crystal	case	functional	nearest Rh neighbour distance from the Ag solute [Å]	Bader charge of the silver solute [e]	Voronoi atomic volume of segregated Ag [Å^3]
Ag at the Σ9 (221)[1-10] symmetric tilt grain boundary in fcc Rh	most stable site, one solute atom per 0.87 nm²	r²SCAN	2.68	0.05	15.4